First-principles data

At the r2SCAN+DMFT at 600 K with a fixed double counting, paramagnetic level, In2CoPr in Cmmm, no. 65 (double counting: fixed, bands: r2scan, kelvin: 600) (remark: 4f levels left out; 4f moments left out) shows a band gap of the paramagnetic state from DMFT of 0.0 eV, a ratio of the DMFT effective mass to the band mass of 1.34, a DMFT Sommerfeld coefficient Cel/T per formula unit of 10.4 mJ/(mol K²), a largest PM-state long-lived site magnetic moment along one axis calculated with DMFT of 0.35 Bohr magnetons and a largest instantaneous local magnetic moment along one axis from DMFT of 1.47 Bohr magnetons. According to r2SCAN+DMFT at 600 K, paramagnetic, Fe3CoN4 in P-43m, no. 215 (double counting: following, bands: r2scan, kelvin: 600) has a band gap of the paramagnetic state from DMFT of 0.0 eV, a ratio of the DMFT effective mass to the band mass of 1.49, a DMFT Sommerfeld coefficient Cel/T per formula unit of 13.1 mJ/(mol K²), a long-lived local magnetic moment (DMFT) of 0.36 Bohr magnetons and a DMFT instantaneous local magnetic moment of 1.83 Bohr magnetons. According to r2SCAN+DMFT at 600 K with a fixed double counting, paramagnetic, SnRhCoSc in F-43m, no. 216 (double counting: fixed, bands: r2scan, kelvin: 600) has a band gap of the paramagnetic state from DMFT of 0.0 eV, a largest PM-state long-lived site magnetic moment along one axis calculated with DMFT of 0.78 Bohr magnetons and a largest instantaneous local magnetic moment along one axis from DMFT of 1.50 Bohr magnetons. At the r2SCAN+DMFT at 600 K with a fixed double counting, paramagnetic level, Co2C in Pnnm, no. 58 shows a band gap of the paramagnetic state from DMFT of 0.0 eV, a largest instantaneous local magnetic moment along one axis from DMFT of 1.43 Bohr magnetons and a largest PM-state long-lived site magnetic moment along one axis calculated with DMFT of 0.20 Bohr magnetons. According to r2SCAN+DMFT at 600 K with J = 0.1 eV and a fixed double counting, paramagnetic, Pd5NiTe in P4/mmm, no. 123 (j: 0.1, double counting: fixed, bands: r2scan, kelvin: 600) has a band gap of the paramagnetic state from DMFT of 0.0 eV, a largest PM-state long-lived site magnetic moment along one axis calculated with DMFT of 0.80 Bohr magnetons and a largest instantaneous local magnetic moment along one axis from DMFT of 1.01 Bohr magnetons. According to PBEsol+DMFT at 600 K with a fixed double counting, paramagnetic, Cr3TeSe2 in R-3m has a band gap of the paramagnetic state from DMFT of 0.0 eV, a largest instantaneous local magnetic moment along one axis from DMFT of 4.19 Bohr magnetons and a largest PM-state long-lived site magnetic moment along one axis calculated with DMFT of 4.07 Bohr magnetons. At the PBEsol+DMFT at 600 K with a fixed double counting, paramagnetic level, FeScSi in Pnma, no. 62 (double counting: fixed, bands: pbesol, kelvin: 600) shows a band gap of the paramagnetic state from DMFT of 0.0 eV, a ratio of the DMFT effective mass to the band mass of 2.40, a DMFT Sommerfeld coefficient Cel/T per formula unit of 21.3 mJ/(mol K²), a largest PM-state long-lived site magnetic moment along one axis calculated with DMFT of 1.10 Bohr magnetons and a largest instantaneous local magnetic moment along one axis from DMFT of 2.03 Bohr magnetons. At the PBEsol+DMFT at 600 K with a fixed double counting, paramagnetic level, SnMn4Ti2Ge in P4/mmm, no. 123 (double counting: fixed, bands: pbesol, kelvin: 600) shows a band gap of the paramagnetic state from DMFT of 0.0 eV, a ratio of the DMFT effective mass to the band mass of 2.15, a DMFT Sommerfeld coefficient Cel/T per formula unit of 53.4 mJ/(mol K²), a largest PM-state long-lived site magnetic moment along one axis calculated with DMFT of 0.99 Bohr magnetons and a largest instantaneous local magnetic moment along one axis from DMFT of 2.16 Bohr magnetons. At the PBEsol+DMFT at 600 K with a fixed double counting, paramagnetic level, Al3MnCa2 in P6_3/mmc, no. 194 shows a band gap of the paramagnetic state from DMFT of 0.0 eV, a largest instantaneous local magnetic moment along one axis from DMFT of 3.47 Bohr magnetons and a largest PM-state long-lived site magnetic moment along one axis calculated with DMFT of 3.28 Bohr magnetons. At the r2SCAN+DMFT at 600 K with a fixed double counting, paramagnetic level, CuAgO2 in C2/m, no. 12 (double counting: fixed, bands: r2scan, kelvin: 600) shows a band gap of the paramagnetic state from DMFT of 0.0 eV, a ratio of the DMFT effective mass to the band mass of 1.23, a DMFT Sommerfeld coefficient Cel/T per formula unit of 5.2 mJ/(mol K²), a largest PM-state long-lived site magnetic moment along one axis calculated with DMFT of 0.15 Bohr magnetons and a largest instantaneous local magnetic moment along one axis from DMFT of 0.84 Bohr magnetons. According to PBEsol+DMFT at 600 K with a fixed double counting, paramagnetic, Ni4Pd in I4/m (double counting: fixed, bands: pbesol, kelvin: 600) has a band gap of the paramagnetic state from DMFT of 0.0 eV, a ratio of the DMFT effective mass to the band mass of 2.10, a DMFT Sommerfeld coefficient Cel/T per formula unit of 98.4 mJ/(mol K²), a largest PM-state long-lived site magnetic moment along one axis calculated with DMFT of 0.36 Bohr magnetons and a largest instantaneous local magnetic moment along one axis from DMFT of 1.04 Bohr magnetons. According to PBEsol+DMFT at 600 K with a fixed double counting, paramagnetic, FeLiTe2 in P-3m1, no. 164 (double counting: fixed, bands: pbesol, kelvin: 600) has a band gap of the paramagnetic state from DMFT of 0.0 eV, a largest PM-state long-lived site magnetic moment along one axis calculated with DMFT of 2.62 Bohr magnetons and a largest instantaneous local magnetic moment along one axis from DMFT of 2.83 Bohr magnetons. At the r2SCAN+DMFT at 600 K with a fixed double counting, paramagnetic level, MnV3B8 in P6/mmm, no. 191 (double counting: fixed, bands: r2scan, kelvin: 600) shows a band gap of the paramagnetic state from DMFT of 0.0 eV, a long-lived local magnetic moment (DMFT) of 1.06 Bohr magnetons and a DMFT instantaneous local magnetic moment of 2.17 Bohr magnetons. According to PBEsol+DMFT at 600 K with a fixed double counting, paramagnetic, Ni6Co2YLaB2 in P6/mmm, no. 191 (double counting: fixed, kelvin: 600) has a band gap of the paramagnetic state from DMFT of 0.0 eV, a ratio of the DMFT effective mass to the band mass of 2.20, a DMFT Sommerfeld coefficient Cel/T per formula unit of 59.6 mJ/(mol K²), a largest PM-state long-lived site magnetic moment along one axis calculated with DMFT of 0.80 Bohr magnetons and a largest instantaneous local magnetic moment along one axis from DMFT of 1.59 Bohr magnetons. According to r2SCAN+DMFT at 600 K with J = 0.95 eV and a fixed double counting, paramagnetic, Mn2MoC in Pnma, no. 62 (j: 0.95, double counting: fixed, bands: r2scan, kelvin: 600) has a band gap of the paramagnetic state from DMFT of 0.0 eV, a largest PM-state long-lived site magnetic moment along one axis calculated with DMFT of 1.18 Bohr magnetons and a largest instantaneous local magnetic moment along one axis from DMFT of 2.42 Bohr magnetons. At the PBEsol+DMFT at 600 K with a fixed double counting, paramagnetic level, Ni4Co2Ge3 in Pnma, no. 62 (double counting: fixed, bands: pbesol, kelvin: 600) shows a band gap of the paramagnetic state from DMFT of 0.0 eV, a ratio of the DMFT effective mass to the band mass of 1.58, a DMFT Sommerfeld coefficient Cel/T per formula unit of 21.8 mJ/(mol K²), a largest PM-state long-lived site magnetic moment along one axis calculated with DMFT of 0.37 Bohr magnetons and a largest instantaneous local magnetic moment along one axis from DMFT of 1.45 Bohr magnetons.